| Crystal | System | Method | Remark | Result |
|---|---|---|---|---|
| Y-doped anatase TiO₂ with 1 Y on the Ti sublattice and 1 H at interstitial sites per 8 f.u. | most stable configuration found, fully relaxed cell, P1 symmetry, ideal anatase axes with a ≤ b | r2SCAN+rVV10 | not checked against measurements; includes local shifts around the defects | mean Ti polar displacement along the a axis 0.012 angstrom; mean polar off-centring of titanium along the b axis 0.042 angstrom; mean polar displacement Δ_Ti along c 0.040 angstrom |
| SrTiO₃ with the perovskite structure | (111) film at +3% biaxial strain, space group Cc, pseudocubic axes a ≤ b ≤ c | r2SCAN+rVV10 | not checked against measurements; omits the quantum motion that keeps real SrTiO3 non-polar | mean Ti polar displacement along the a axis 0.117 angstrom; mean polar off-centring of titanium along the b axis 0.092 angstrom; mean polar displacement Δ_Ti along c 0.092 angstrom |
| rutile TiO2 with 2 Al for Ti and 1 O vacancy in 8 formula units | lowest arrangement found, (110) film at -1% biaxial strain, space group Cm, the ideal rutile cell's axes a ≤ b | r2SCAN+rVV10 | not checked against measurements; undoped rutile TiO2 comes out much too soft; includes local shifts around the defects | mean Ti polar displacement along the a axis 0.046 angstrom; mean polar off-centring of titanium along the b axis 0.046 angstrom; mean polar displacement Δ_Ti along c 0.037 angstrom; ionic polarization calculated from formal charges 14.3 μC/cm2 |
| perovskite BaTiO3 with 2 Ca for Ba in 8 formula units | one quasi-random cell, stress-free, space group P4mm, pseudocubic axes a ≤ b ≤ c | DFT (LDA) | not checked against measurements; the perovskite cell's tilts and polarity may come from its cation order; includes local shifts around the defects | mean Ti polar displacement along the a axis 0.000 angstrom; mean polar off-centring of titanium along the b axis 0.000 angstrom; mean polar displacement Δ_Ti along c 0.152 angstrom |
| SrTiO₃ with the perovskite structure | (111) film clamped to the lattice of SrIrO3, space group Cc, pseudocubic axes a ≤ b ≤ c | DFT-PBEsol | not checked against measurements; functionals disagree on how polar it is; its symmetry isn't settled; omits the quantum motion that keeps real SrTiO3 non-polar | mean Ti polar displacement along the a axis 0.073 angstrom; mean polar off-centring of titanium along the b axis 0.060 angstrom; mean polar displacement Δ_Ti along c 0.060 angstrom |
| Nb/N co-doped CaTiO₃ perovskite (1 Nb replacing Ti and 1 N replacing O per 8 f.u.) | minimum-energy configuration among those sampled, fully optimized, P1 symmetry, a ≤ b ≤ c in pseudocubic notation | r2SCAN+rVV10 | not checked against measurements; functionals disagree on how polar it is; includes local shifts around the defects | mean Ti polar displacement along the a axis 0.028 angstrom; mean polar off-centring of titanium along the b axis 0.028 angstrom; mean polar displacement Δ_Ti along c 0.062 angstrom |
| rutile TiO₂ supercell (8 formula units) containing 1 oxygen vacancy and 1 Mg substituting for Ti | SnO₂-clamped (110) epitaxial film, most stable arrangement identified, space group P1, ideal rutile axis convention with a ≤ b | r2SCAN+rVV10 | not checked against measurements; for one orientation of the dopants; undoped rutile TiO2 comes out much too soft; includes local shifts around the defects | mean Ti polar displacement along the a axis 0.048 angstrom; mean polar off-centring of titanium along the b axis 0.037 angstrom; mean polar displacement Δ_Ti along c 0.035 angstrom |